Calculated properties

1. NH-decorated O vacancy near the interface of monoclinic HfO2(001) on an amorphous SiO2 layer, z = 6.2 Å into amorphous SiO2, with z = 0 at interface 1: hybrid DFT (HSE06) (remark: one site in one model; this method missed its lab check) E(+1/0) − Ev, m-HfO2 0.72 eV